Simulation summary

Ca3STe2 (10-10) surface (space group P6_3/mmc), 11.0 Å thick film by optPBE-vdW (remark: doubtful: the cells may differ in a second way, such as a distortion that only some of them made, so their differences needn't come from the stated change) → theoretical smallest direct gap 0.418 eV
SnCoRuMn (110) surface (space group F-43m), 4.3 Å thick film by N12 → net magnetic moment 0.92 μB per atom